cesium niobium nickel sulfide Cs2NbNiS4 (space group Fddd)
functional: HSE06
theoretical band gap: 2.56 eV

La-Ni-Ag compound La6NiAg (space group I4/mmm)
functional: r2SCAN
bulk modulus: 36 GPa

ScSmGe2O7 (space group C2)
functional: r2SCAN
hole mass (at 8° from [10−1]): 1.1 m_e
hole mass (at 13° from [101]): 4.5 m_e
hole mass (along b): 7.5 m_e

Sr2MnPaS6 (space group P21/c)
functional: r2SCAN
quadrupole coupling size (Mn): 19.9 MHz
highest NQR line (Mn): 5.84 MHz

hafnium copper antimonide Hf5CuSb3 (space group P6_3/mcm)
functional: r2SCAN
states at Fermi level with spin-orbit coupling: 0.44 per eV per atom

La-Y-Al compound La2YAl (space group P4mm)
functional: r2SCAN
field gradient Vzz (Y): 2.90 ×10²¹ V/m²
field gradient's asymmetry (Y): 0.00
field gradient Vzz (Al): -1.33 ×10²¹ V/m²
field gradient's asymmetry (Al): 0.00
quadrupole coupling size (Al): 4.70 MHz
highest NQR line (Al): 1.41 MHz

Tm-Rh-In compound TmRhIn (space group P-62m)
functional: r2SCAN
permittivity at 633 nm (ε1): -1.5
permittivity at 633 nm (ε2): 12

LaMo2O6 (space group P21)
functional: HSE06
theoretical least direct gap: 1.83 eV